Calculated properties

Compound  Symmetry  Theory  Bulk over shear modulus  Longitudinal sound speed [km/s]  Transverse sound speed [km/s]  Mean sound speed [km/s]  Debye temperature [K]  Minimum lattice thermal conductivity [W/(m K)]
Ba2CoTiO6  C2/m  r2SCAN+U  2.35  5.68  2.96  3.31  416  1.1